Calculations on a neutral As atom on Si's site in clean Si(001)-2×1, strained by +1.5% in its plane (2.44 nm² supercell) with r2SCAN+rVV10 (remark: this method missed its lab check; a carrier lies partly on the slab's underside; the reference's carrier lies at the surface, so it depends on that one's depth) yield an E(layer 6) − E(layer 9), negative if favorable of -0.12 eV.

With HSE06-D3(BJ)//r2SCAN+rVV10, we obtain for a neutral In atom on Si's site in bromine-terminated Si(001)-2×1 surface (2.36 nm² surface cell) (remark: r2SCAN+rVV10 missed its lab check) a layer-9-to-layer-6 segregation energy, negative values favour segregation of -0.04 eV and an E_seg from the 9th to the 1st (top) atomic layer with that site's Br going to the gas as ½ Br₂, negative if favorable of 0.59 eV.